Calculated properties

According to r2SCAN+rVV10, perovskite-phase SrTiO3 with Ba occupying 4 of the Sr sites in 8 formula units (one quasi-random cell, (111) film at 0% biaxial strain, space group Cc, pseudocubic axes a ≤ b ≤ c) (remark: not checked against measurements; for one orientation of the dopants) has a cell parameter a of 3.946 angstrom, a b-axis length of 3.952 angstrom, a c of 3.952 angstrom, a volume per f.u. of 61.61 Å^3 and an average cation–anion–cation bond angle between linked octahedra of 174.1 °.

According to HSE06 on r2SCAN+rVV10 geometries, orthorhombic antipolar Hf0.5Zr0.5O2 (space group No. 61, Pbca) containing lutetium on 6.25% of its cation sites and charge-balancing oxygen vacancies on 1.56% of its O sites (coherent with the (001) plane of the polar phase at +2% biaxial strain, in its own most stable orientation, one SQS supercell (Hf15Zr15Lu2O63)) (remark: not checked against measurements) has an E_HOMO − E_HOMO(polar Pca2_1 film), anion-aligned of -0.06 eV and a conduction band edge relative to that of the polar Pca21 film, with levels aligned at the anions of 0.11 eV.

At the ωB97M-V//ωB97X-D3(BJ) level, the gas-phase dissociative ionization e⁻ + Ir(iPr-amd)(C2H4) → Ir(iPr-amd)⁺ + C2H4 + 2 e⁻ (iPr-amd: N,N'-diisopropylacetamidinato) (remark: not checked against measurements) shows a reaction threshold energy from thermochemistry at 0 K of 8.37 eV.

At the DD-r2SCAN level, the Mn_{Zr} defect in monoclinic zirconium oxide in P2_1/c, #14 (N↑ − N↓ equivalent to 3 μB at q = 0 and 4 μB at q = -1) (remark: such values missed their lab check) shows a FWHM at 0 K of the luminescence from electron capture by a centre of charge 0 of 0.64 eV.

According to B3LYP-D4/C-PCM, the first transition state in the aqueous cleavage of the Sn-O bond of Sn(OH)3-OIn(OH)2(H2O) (a cluster model of an oxide of In, Ga, Zn or Sn, such as IGZO or ITO) by F⁻ (3 further explicit waters, etchant at 1 mol/L, a path on which the metal first binds the new group; at this point: Sn-F forms) has a modulus of the imaginary frequency ωi of 57 cm^-1 and an entering group–reaction centre–leaving group angle of 73 °.

At the RPBE//r2SCAN+rVV10 level, the removal of one surface atom as TiF4(g) on fluorinated anatase TiO2 (001) surface (4.7 terminal F/nm²) with 4.7 HF/nm² adsorbed (1.28 nm² slab cell) (remark: not checked against measurements; a rebuilt layer, which a real surface needn't reach; an upper bound) shows a removal energy of the most easily removed site found, with surface species providing any ligands of 0.33 eV.

At the rev-vdW-DF2 level, NH2NH(ads) on Ir(211) with an initial acetylacetonate coverage of 1.6 per nm² (1.82 nm² cell, acac: acetylacetonate) (remark: the layer rearranges into a higher form than its reference, and a lower one may exist; the layer has a lower arrangement that the search missed; the search may have missed a lower arrangement of the layer) shows a net Bader charge of the adsorbate of -0.07 e, a ΔΦ_ads of -0.26 eV and a largest harmonic frequency of the adsorbed species of 3348 cm^-1.

According to r²SCAN, an O atom (bonded to 2 In and 2 Ga; 3.47 Å from the defect) at interstitial H (charge -1; as a hydroxyl; nearest metals In at 2.6 Å, In at 2.7 Å, In at 2.7 Å, In at 3.0 Å and In at 3.1 Å) in amorphous InGaZnO_x (In/Ga/Zn molar ratio 4/1/1) (remark: such values missed their lab check; a learned potential made the glass; it may ionize in a larger cell; metals trap two of the electrons, and in HSE06 such forms are almost never as stable as charge +1) has a ¹⁷O quadrupole coupling constant (C_Q) of 3.85 MHz and an asymmetry parameter of the nuclear quadrupole interaction of 0.72.

According to r²SCAN, W_{Hf}-V_{Hf} in monoclinic hafnium dioxide in P2_1/c, #14 (N↑ − N↓ equivalent to 0 μB at q = -2 and 1 μB at q = -3) (remark: such energies were too low in their lab check) has a vertical PL energy, conduction band electron captured by the defect at q = -2 of 0.41 eV and a vertical electron photoionization energy of the defect in charge state -3 of 2.18 eV.

According to GGA-PBEsol, ML SiSe (structure type: SnS) (zero-polarization structure, full cell relaxation) (remark: not checked against measurements; the gap closes away from the polar form, so it's sensitive to the k-mesh; the gap closes, so it's sensitive to the k-mesh) has an energy measured from that of the polar phase of 37.84 meV per 4-atom cell.

At the r²SCAN level, carbon substituted on a Si site at the CSL interface between C54-type TiSi2(001) and Ta-terminated WC-type TaN(0001) (solute density one per 1.38 nm², 7:19 coincidence cell, 4.2° rotation, TaN strained by -1.2% and -1.8%, cell setting with a shortest and c longest) (remark: this method missed its lab check; an idealized interface, with no sites tried inside the TaN; the host has moments that may be an artifact; a lower, rearranged form on a fracture surface isn't counted; may depend strongly on the coverage; the conductor would break within itself first) shows a solute-induced change in the work of separation per solute atom in the Rice-Wang model, solute on the TiSi2 side after fracture (negative = embrittling) of -0.31 eV and a change in ideal work of separation per unit area on solute segregation, solute remaining on the TiSi2 surface of -0.04 J/m2.

At the HSE level, a Si dangling bond (backed by three Si) with B in place of the Si near the interface of SiO2 on Si0.75Ge0.25(001) strained to Si (0.8 Å from interface 2 on the Si0.75Ge0.25 side) (remark: one site in one model; this method missed its lab check) shows an Et − Ev (0/-1), Si0.75Ge0.25 of 0.60 eV.

At the DD-r2SCAN level, Ca on Ga's site next to Fe on Ga's site in beta-Ga2O3 in C2/m (in its lowest form at each charge) (remark: the supercell may bias an open shell's anisotropy; not checked against measurements) shows a lowest principal value of the force dipole tensor at defect charge q = 0 (positive when it dilates the crystal) of 10.0 eV, a middle principal value of the elastic dipole tensor Pij at q = 0 (positive = expands the crystal) of 14.9 eV and a maximum eigenvalue of the elastic dipole tensor Pij for q = 0 (positive = expansive) of 15.5 eV.

According to HISS, a V_O + SH complex near the a-SiO2/a-InGaZnO4 interface (in the amorphous InGaZnO4, 0.8 Å away from interface 1) (remark: one site in one model; the passivant doesn't stay bonded at the defect; includes a wider rearrangement of the stack; an unsure charge correction; the same calculation in HSE06 missed its lab check) has a Fermi level above the amorphous InGaZnO4 VBM at which charge states +6 and +5 have equal formation energy of 1.66 eV and a Fermi level above the amorphous InGaZnO4 VBM at which charge states +5 and +1 have equal formation energy of 2.36 eV.

At the r2SCAN + Kubo-Greenwood on PBEsol geometries level, amorphous Co35Ti65 (melt-quenched, begun with parallel moments, atoms at rest, two spin channels in parallel) (remark: the same calculation in PBEsol missed its lab check on glasses; spin mixing could raise it; some moments ended antiparallel, which may not be the lowest order; this functional tends to overestimate metals' moments; a learned potential made the glass) shows a residual resistivity of 185 micro-ohm cm.

According to r2SCAN+rVV10, the reaction W-O + HF → W-F + H-O of one molecule with one W-O bond in a-WO3 (one typical bond, r = 1.94 Å, θ(W–O–W) = 121°, nearest neighbors of attacked W: 6 O, of leaving O: 2 W) (remark: this method missed its lab check on reaction energies; a learned potential made the glass; its cells are open ones, with large voids; the search is unsure in glasses with a metal; the attacked bond doesn't fully break) has a ΔEr with respect to the isolated gas molecule and the empty glass host (exothermic if < 0) of 0.22 eV.

At the optB86b-vdW on r2SCAN geometries level, the Zn_{C} defect in tungsten monocarbide (WC) in P-6m2, #187 (remark: not checked against measurements) shows a dissolution energy of Zn with bulk Zn and diamond as reference states of 6.68 eV.

At the PBEsol on HSE06 geometries level, C on N's site next to C on N's site in wurtzite AlN in P63mc (charge +1, spin 1/2, about Cs symmetry, nucleus: N with 4 Al at 1.88 to 1.90 Å, 3.23 Å from the atom with the most spin, mean of 2 alike) (remark: this charge is never the stable one) shows a ¹⁴N isotropic hyperfine coupling constant of 3.65 MHz, a dipolar hyperfine coupling T of ¹⁴N (A∥ = A_iso + 2T) of 1.26 MHz, a quadrupolar coupling constant CQ for nitrogen-14 of -0.34 MHz and a N↑ − N↓ in the atom's Voronoi cell of 0.024 electrons.

According to r2SCAN on HSE06 geometries, C on B's site next to C on N's site in BN in F-43m (charge +1, spin 1/2, about Cs symmetry, nucleus: B with 3 N at 1.53 to 1.54 Å and 1 C at 1.72 Å, 1.72 Å from the atom with the most spin) has a ¹¹B nuclear quadrupole coupling eQV_zz/h of 0.57 MHz and a N↑ − N↓ in the atom's Voronoi cell of 0.070 electrons.

According to GGA-PBEsol, the band of the symmetric Si-C stretch of CH3 bonded to Si (mixed with the Si-O stretch of O bonded to C and Si; motion of the slab's own bonds; one mode per cell) at the reacting site after the step O-H* + SiMe3(OMe) → O-SiMe2(OMe)* + CH4 on (101)-oriented alpha-cristobalite SiO2 with 4.9 Q3 Si-OH surface sites per nm² (1.6 nm² per periodic cell) (remark: such values missed their lab check in r2SCAN+rVV10; the product may have lower forms; less sure, as it couples to atoms that were held) has a harmonic vibrational wavenumber ν̃ of 582 cm^-1.

At the PBEsol ΔSCF on r2SCAN+rVV10 geometries level, a surface Al atom (bonded to 6 Al, and to Cl of the adsorbate; 0.4 Å above the adsorbate-free surface's top heavy atom) beside reacted SiHCl3 (split into Cl2HSi (on Al) and Cl (on Al)) on pristine aluminum (111) substrate (adsorbed at a surface density of 0.91 × 10¹⁴ per cm²) (remark: its lab check passed, but had no case like this; other products may be lower) shows a binding energy of the Al 2p3/2 photoemission line (zero at the Fermi level, calibrated using one measured line) of 73.04 eV and a ΔEB(Al 2p3/2) relative to the substrate line of 0.39 eV.

At the r²SCAN level, an O atom (neighbours Ga at 1.83 Å (which has 4 O), Ga at 1.88 Å (4 O), Ga at 1.94 Å (3 O); 3.88 Å from the defect) at an O vacancy holding one H (charge -1; as H on metal; the missing O was bonded to 2 Ga and 2 Zn; nearest metals Ga at 1.6 Å, Ga at 2.1 Å, Zn at 2.4 Å, Zn at 3.3 Å and Zn at 3.4 Å) in amorphous gallium-zinc oxide (2:1 Ga:Zn) (remark: such values missed their lab check; a learned potential made the glass; metals trap two of the electrons; includes a lasting rearrangement of the glass) shows a ¹⁷O quadrupole coupling constant (C_Q) of 5.73 MHz and an asymmetry parameter of the nuclear quadrupole interaction of 0.16.

At the r²SCAN level, defect complex V_O + 2 H near the heterointerface of an amorphous HfO2 film on amorphous SiO2 (in the amorphous SiO2, 0.8 Å away from interface 1) (remark: one site in one model; a nearby site is lower; a lower state of another sort isn't counted; the passivant doesn't stay bonded at the defect; an unsure charge correction; not checked against measurements) shows a binding energy of 2 H relative to free atoms (positive = bound), with the Fermi level at the valence band maximum of amorphous HfO2 of 8.43 eV.

According to r2SCAN+rVV10, the polar Pca2₁ phase of Hf0.75Zr0.25O2 with 12.5 cat.% Y and compensating vacancies on 3.12% of O sites (fully relaxed (zero stress), one Hf21Zr7Y4O62 SQS realization, single ferroelectric domain, Voigt axes 1 ∥ long lattice vector and 3 ∥ P counted from fluorite) (remark: not checked against measurements) has a d33 of -1.2 pm/V, a d31 of 2.0 pm/V, a d32 of -3.2 pm/V, a d15 of 3.6 pm/V, a d24 of 9.0 pm/V and a d33,f piezo coefficient of a clamped thin film (c-axis direction) of -1.73 pm/V.